Calculated properties

1. WAu2 in P6/mmm: optB86b-vdW calculated band-gap energy 0.00 eV
2. ordered Al0.5Ga0.5S in Cm: LDA harmonic mean of the directional hole effective masses 0.601 m_e
3. NbNiMo4 in Cmmm: HSE06 DOS within ~0.2 eV of EF 0.707 states/eV per atom, shear modulus (VRH average) 74.53 GPa, VRH-averaged elastic modulus E 202.6 GPa, Poisson's ratio from the Hill-averaged bulk and shear moduli 0.359, polycrystalline longitudinal sound velocity 5.877 km s⁻¹, shear sound speed (polycrystalline) 2.757 km s⁻¹
4. VZrPt2S8 in P3m1: LDA (remark: doubtful: it includes the strain energy of another functional's geometry) heat of formation -0.98 eV atom⁻¹
5. ordered W0.75Mo0.25O3 in Pmmm, -0.8% isotropic strain within the (010) plane: PBEsol V/N 13.6 Å³/atom
6. Pb4H6Cl10Si4 in P-1, -3.6% [100] uniaxial strain: HSE06+D3(BJ) calculated band-gap energy 2.98 eV
7. Ni2Se in Cmcm, uniaxially strained by +2% along [001], zero transverse strain: r²SCAN+rVV10 DOS within ~0.2 eV of EF 1.048 states/eV per atom, ΔE vs. the undeformed cell 2.154 meV atom⁻¹, uniaxial stress (+ tensile, − compressive) 2.250 GPa
8. Pb3Hg2S4Te in R3m: PET-MAD-S 1.6 (machine-learned potential) lowest zone-center optical phonon frequency (negative if imaginary) -99.50 cm-1